Computed values

Calculations on one O2 molecule on free-standing 1L h-BN with a double-ring V10 pore, its 8 pore-edge atoms each carrying one H (side-asymmetric relaxed defect, upper side defined by convention) with transition-state theory on HSE06-D3(BJ) on r2SCAN+rVV10 geometries (remark: not checked against measurements; the molecule can also react with the sheet; rough, by a factor of ten or more; no tunnelling) yield a log10 of the crossing frequency in s⁻¹ through a single pore from the gas at 1 bar, 25 °C of 2.5 and a log10 of the crossing frequency in s⁻¹ through a single pore from the gas at 1 bar, 400 °C of 4.9.